Al2In4ScYN8 (Fmm2, No. 42) | SevenNet-0 (machine-learned potential) (remark: doubtful: the cell and its end members may not have kept one structure) | mixing enthalpy with respect to Pmm2 ScIn2AlN4 and Pmm2 YIn2AlN4: 1.977 meV atom⁻¹